DFT results

Ag1 Co1 F3 (P-1, No. 2) was studied in r2SCAN+U, where its formation enthalpy equals -1.9 eV per atom.
F6 K1 Rb2 Sc1 (R3, No. 146) was studied in r2SCAN, where its formation enthalpy equals -3.5 eV per atom.